Calculated properties

F-covered monoclinic ZrO2(-111), 18.0 F atoms/nm², reaction Zr* + F* + CH3SH(g) → Zr(SCH3)* + HF(g) at a top Zr atom (originally bonded to 6 F; already out on the surface, 6.4 Å from its lattice site), in a rebuilt form of the surface, 1.33 nm² cell / r²SCAN+rVV10 (remark: not checked against measurements; the surface has many rebuilt forms, and lower ones may exist; the surface is metastable, as it has a lower form) / ΔE of ligand uptake: 0.74 eV